DFT results

## HfO2/SiO2/Si0.75Ge0.25(001) (channel strained to Si), mean line of the regular Ge atoms inside the Si0.75Ge0.25 in a stack
PBEsol on HSE06 geometries results
remark: one small model of the interface; the alloy is an ordered stand-in
SD of the initial-state Ge 2p CLS over atomic sites: 0.04 eV

## SiO2/Si0.75Ge0.25(110) system with the in-plane lattice parameter fixed to that of Si, mean line of the regular Ge atoms inside the Si0.75Ge0.25 in a stack
PBEsol on HSE06 geometries results
remark: one small model of the interface
SD of the initial-state Ge 2p CLS over atomic sites: 0.03 eV